Computed values

At the r2SCAN+rVV10 level, the reaction O-HfCl3* + MeOH → O-HfCl2(OMe)* + HCl (co-reactant's ligand exchange; following O-H* + HfCl4 → O-HfCl3* + HCl; the grafted Hf is bonded to one O and one OH of the surface) on α-cristobalite SiO2(101) surface with a single-silanol density of 4.9 nm⁻² (surface cell area 1.63 nm²) shows a length of the new Hf-O bond in the product of 1.95 Å.